First-principles data

Formula; Space group; System; Theory; Remark; Theoretical VBM–CBM gap [eV]
BaLi2Ga; R-3m; -; WC; -; 0.00
LiYbAg₂Sb₂; P-3m1, #164; -; MS0; 4f levels left out; 0.00
Ti₂ON; P4/mmm, #123; -; DFT-HSE06; -; 0.00
PdPtTe₂; P-3m1, #164; superlattice, 3/3 stacking; DFT-PBEsol; -; 0.00
Pu₂Ir₃Rh₃B₄; P6/mmm, #191; superlattice, 1/1 stacking; DFT-HSE06; -; 0.00
PdAuSn8; C222; 1 + 1 superlattice; DFT-HSE06; -; 0.00
CuRuAl₂; P4/mmm, #123; superlattice, 2/2 stacking; DFT-HSE06; -; 0.00
Ti₃Pb; Pm-3n, #223; -; r²SCAN+rVV10; -; 0.00
Y₁₀CP; R-3m, #166; superlattice, 1/1 stacking; r²SCAN+D3(BJ)-ATM; -; 0.00
Ag2Au2SnGeO4; C2; 1 + 1 superlattice; DD-RSH-CAM; -; 1.87
L12 TmAl₃; -; -; DFT-HSE06; -; 0.00
Mg2C; Fm-3m; -; GW (G0W0@HSE06); -; 1.44
FeNiCo6Al4; Pmmm; 1 + 1 superlattice; DFT (LDA); -; 0.00
TiZnGa; P6₃/mmc, #194; -; HSEsol; -; 0.00
SrFeO₂; Cmcm, #63; -; SCAN+rVV10; -; 0.34
Cr₅Sn; Cmmm, #65; -; DFT-r2SCAN; -; 0.00